crystal  space group  case  theory  remark  energy of substitution [eV]
Ta3Mo2Rh  P4/mmm  chromium dopant on a molybdenum site (CrMo), 1 of 8 replaced  SOGGA  -  0.42
Li2ReO3  R-3c  vanadium dopant on a rhenium site, 1 of 8 replaced  GGA-PBEsol  doubtful  -4.27
AgBC4N4  P-43m  copper dopant on a silver site (CuAg), 1 of 4 replaced  r²SCAN  -  -0.89
In2Al5P2As5  R3m  S substituting for As (site 1 of 5), 1 in 20  r²SCAN  -  0.40
ZrPd3Ge2  Pmc21  Ti substituting for Zr, 1 in 4  optB88-vdW  doubtful: it includes the strain energy of another functional's geometry  0.61
Hf2Zr2Al3  P6/mmm  niobium dopant on a zirconium site (NbZr), 1 of 12 replaced  HSE  doubtful: it includes the strain energy of another functional's geometry  0.68
Li2LaYTe4  P2/m  Na substituting for Li (site 2 of 2), 1 in 8  r²SCAN  -  -0.07
MgPbSe2  R3m  bismuth dopant on a magnesium site (BiMg), 1 of 7 replaced  HSE  doubtful: it includes the strain energy of another functional's geometry  2.64
GaAl2C  P6_3/mmc  tin dopant on an aluminum site (SnAl), 1 of 36 replaced  r2SCAN-L  doubtful: it includes the strain energy of another functional's geometry  1.80
Ca2AgAl7  P4mm  lead dopant on a silver site (PbAg), 1 of 4 replaced  GGA-PBEsol  doubtful  1.14
BaPd5  P6/mmm  cesium dopant on a barium site (CsBa), 1 of 6 replaced  MACE-MPA-0 (machine-learned potential)  -  2.83
PtPdSi  Pm  arsenic dopant on a silicon site (AsSi) (site 3 of 3), 1 of 12 replaced  r2SCAN+D3(BJ)  doubtful: it includes the strain energy of another functional's geometry  1.48
MnGe2  I4/mcm  zinc dopant on a manganese site (ZnMn), 1 of 8 replaced  r²SCAN  doubtful: the cells may differ in a second way, such as a distortion that only some of them made, so their differences needn't come from the stated change  0.76
ScI3  -  lutetium dopant on a scandium site (LuSc) in a sheet, 1 of 8 replaced  AM05  doubtful: it includes the strain energy of another functional's geometry  -0.23
CsMgTlCl6  P312  selenium dopant on a chlorine site (SeCl), 1 of 18 replaced  N12  doubtful: it includes the strain energy of another functional's geometry  2.47
MoP2  Cmc2_1  ruthenium dopant on a molybdenum site (RuMo), 1 of 12 replaced  r2SCAN+D3(BJ)-ATM  -  0.78
Zr4NiGe  I422  tin dopant on a germanium site (SnGe), 1 of 4 replaced  HSE  doubtful: it includes the strain energy of another functional's geometry  1.23
SrRh6As4  P-6m2  bismuth dopant on an arsenic site (BiAs) (9-fold site), 1 of 12 replaced  r²SCAN  -  1.87
Co3Si  P6_3/mmc  vanadium dopant on a silicon site, 1 of 6 replaced  PET-OMat-S (machine-learned potential)  -  0.47
orthorhombic BaSiO3  -  chromium dopant on a silicon site (CrSi), 1 of 8 replaced  r2SCAN+rVV10  -  3.27
InGaZnO4  R3m  germanium dopant on a zinc site (GeZn), 1 of 4 replaced  GGA-PBEsol  -  1.72
Al7N4P3  Cm  O substituting for P (site 3 of 3), 1 in 6  r2SCAN+D4  -  -3.35
ScNbCo4  F-43m  platinum dopant on a cobalt site (PtCo), 1 of 16 replaced  HSE  -  -1.70
Ca2LaRuO6  Pc  strontium dopant on a calcium site (SrCa) (6-fold site), 1 of 8 replaced  HSE  not the ground state  0.92